Crystal & Symmetry & Case & Functional & Remark & Surface energy [J/m2] \\
\hline
PtPdTe2Se2 & P21/c & (010) surface, 13.0 Å film & DFT (r2SCAN) & - & 0.35 \\
ThSi2-type uranium disilicide & - & (1 0 0)-oriented surface, 5.8 Å thick film & BEEF-vdW & - & 1.85 \\
SrO2 & C2/c & (010) surface, 5.7 Å film & r²SCAN+rVV10 & - & 1.40 \\
CoPd2 & C2/m & (001) surface, 11.9 Å film & HSE03 & doubtful: it includes the strain energy of another functional's geometry & 1.02 \\
K2 Pd1 S2 & Immm & (1 0 0)-oriented surface, 7.2 Å thick film & SCAN+rVV10 & doubtful: it includes the strain energy of another functional's geometry & 0.97 \\
Au2 Co1 La5 & Pbam & (1 0 0)-oriented surface, 9.0 Å thick film & r²SCAN+rVV10 & - & 0.84 \\
Ag2 Ga1 In1 Sr1 & Imm2 & (0 1 0)-oriented surface, 4.5 Å thick film & DFT (r2SCAN) & - & 0.81 \\
Zn1 Zr5 & P4/mmm & (1 1 0)-oriented surface, 4.5 Å thick film & HSEsol & doubtful: it includes the strain energy of another functional's geometry & 1.61 \\
Ge1 Y1 Zr1 & P4/nmm & (1 0 0)-oriented surface, 8.3 Å thick film & DFT (PBEsol) & - & 1.61 \\
Cr7 V1 & I4/mmm & (1 0 0)-oriented surface, 10.0 Å thick film & DFT (PBEsol) & - & 3.55 \\
Cu1 Ge2 Pd1 Sr1 & I4̄m2 & (1 0 0)-oriented surface, 8.6 Å thick film & DFT (PBEsol) & - & 1.08 \\
S2 Se1 Te2 Zn5 & R3m & (112̄0)-oriented surface, 8.1 Å thick film & PET-OMAD-S+D3(BJ) (machine-learned potential) & - & 0.52 \\
Fe1 K1 Mo2 O8 & P3̄m1 & (101̄0)-oriented surface, 14.8 Å thick film & vdW-DF2 & doubtful: it includes the strain energy of another functional's geometry & 1.58 \\
Ta2Nb7 & C2/m & (010) surface, 9.3 Å film & DFT (PBEsol) & - & 2.37 \\
PdIn & P213 & (001) surface, 10.4 Å film & DFT (LDA) & doubtful: it includes the strain energy of another functional's geometry & 1.14 \\
Hf5NbFe4 & P4/mmm & (101) surface, 12.2 Å film & N12 & doubtful: it includes the strain energy of another functional's geometry & 2.84 \\